DFT results

r2SCAN meta-GGA predicts that the Co-Ir-Ga compound Co₅Ir₂Ga (space group Cmmm, No. 65) has a shear modulus G of 78 GPa and a Young modulus of 210 GPa.
r2SCAN meta-GGA predicts that the La-Fe-Ir compound La₂Fe₁₁Ir₆ (space group R3̄m, No. 166) has a volume of 16 Å³/atom.
r2SCAN meta-GGA predicts that Pt3P2 (space group Cm) (no spin) has a ρ_calc of 12.88 g cm⁻³, an E_coh per atom of 5.22 eV per atom and a N(E_F) of 0.357 per eV per atom.
r2SCAN meta-GGA gives W₅Si₂ (tungsten silicide) (space group P4/nmm, No. 129) (non-spin-polarized) a ρ_calc of 15.61 g cm⁻³, an E_coh per atom of 7.16 eV per atom and a N(E_F) of 0.296 per eV per atom.